Calculations on GaCo₂BiS₆ (P2₁/m, no. 11) with r2SCAN shifted to the HSE06 gap yield a refractive index at 589 nm at 30° to the c axis of 4.01, a RI at 589 nm (vibration direction 55° from a) of 4.47 and a n (E ∥ b, λ = 589 nm) of 4.91.
Calculations on Ga27As26N (P1) with r2SCAN shifted to the HSE06 gap yield a RI at 589 nm (vibration direction 48° from b) of 3.66, a refractive index at 589 nm at 24° to the c axis of 3.71 and a RI at 589 nm (vibration direction 19° from a) of 3.76.